First-principles data

Q: What does PBE0-D3(BJ) give for the gas-phase reaction Rh(hfac)(chd) + NH3 → Rh(NH2)(chd) + Hhfac (chd: 1,3-cyclohexadiene, hfac: hexafluoroacetylacetonato) (remark: not checked against measurements)?
A: The reaction enthalpy at 298 K is 154.9 kJ/mol and the reaction entropy change at 298 K, 1 bar is 51 J/(mol K).

Task: estimate the ωB97M(2)//PBE0-D3(BJ) result for the gas-phase reaction Lu(OiPr)3 → Lu(OH)(OiPr)2 + propene (remark: not checked against measurements).
Answer: reaction enthalpy at 298 K 65.7 kJ/mol

Task: estimate the ωB97M-V//PBE0-D3(BJ) result for the gas-phase reaction TiCpCl3 → TiCl3 + Cp (remark: not checked against measurements; unsure, as CCSD(T) disagrees).
Answer: reaction enthalpy at 298 K 289.5 kJ/mol

Task: estimate the PBE0-D3(BJ)//ωB97X-D3(BJ) result for WOF4 + H2O → W(OH)2F4 (addition, gas phase) (remark: not checked against measurements).
Answer: enthalpy of reaction at 298 K -21.7 kJ/mol